Computed values

ZrTiGe4O12 (C2, #5), neutral vacancy on the Ge sublattice (site 1 of 2), 36-atom cell / r2SCAN+D3(BJ) / calculated widest gap in the density of states around E_F 0.930 eV / calculated gap between the highest occupied and lowest unoccupied levels 0.930 eV
In2GaAlTe4 (I-42m), Pb substituting for In, 1 in 8 / DFT-r2SCAN (remark: doubtful: the cell's symmetry or starting geometry may have kept it from a lower structure) / substitution energy 0.27 eV
MgBeSe2 (I-42d, #122), (110) face, 10.0 Å film / MS1 / electron affinity χ 2.81 eV
Au3Ag (P63/mmc, #194), (0001) face, 9.6 Å film / r2SCAN+rVV10 (remark: doubtful: it includes the strain energy of another functional's geometry) / surface energy per unit area 1.15 J/m2